Q: What does GGA-PBEsol give for Cu2HPS4 (P1)?
A: The calculated smallest direct gap is 1.328 eV.

Q: What does HSE give for AgZnGaSe3 (Cm) (+0.5% uniaxial strain along [010])?
A: The calculated smallest direct gap is 1.095 eV, the energy relative to the unstrained structure is 0.119 meV/atom and the uniaxial stress (tension positive) is 0.312 GPa.

Q: What does SCAN+rVV10 give for Sn₃Ge₃Se₅Te (No. 156)?
A: The calculated smallest direct gap is 0.359 eV.

Q: What does vdW-DF3-opt2 give for AlGeS₃ (No. 162) (using the InGeS₃ cell parameters)?
A: The calculated smallest direct gap is 1.523 eV.

Task: estimate the GW (G0W0@PBE) result for cubic KCdF3 (Pm-3m).
Answer: calculated smallest direct gap 8.005 eV

Task: estimate the GFN1-xTB (tight binding) result for TiO₂(B) (No. 12) (-1% [100] uniaxial strain).
Answer: calculated smallest direct gap 2.115 eV
Experimentally, unstrained TiO2 (anatase, I41/amd) has a smallest direct gap of 3.5 eV.

Task: estimate the GGA-PBEsol result for PtN₂ (No. 205) (+0.5% [001] uniaxial strain).
Answer: calculated smallest direct gap 1.782 eV

Q: What does HSE give for Cd2InSbO6 (R3)?
A: The calculated smallest direct gap is 2.407 eV and the harmonic mean of the directional hole effective masses is 2.393 mₑ.

Q: What does GGA-PBEsol give for anti-Ruddlesden–Popper Ca₄As₂O (No. 139) (biaxially strained by +1.5% in the (100) plane)?
A: The calculated smallest direct gap is 1.269 eV.

Q: What does TPSSh give for K₂AlInSb₂ (No. 8)?
A: The calculated smallest direct gap is 1.127 eV.

Q: What does DD-PBE0 give for BaLiSeF (No. 129)?
A: The calculated smallest direct gap is 4.763 eV.

Q: What does HSE06+D3 give for C₆H₁₀ClNPbS₂ (No. 2)?
A: The calculated smallest direct gap is 4.213 eV.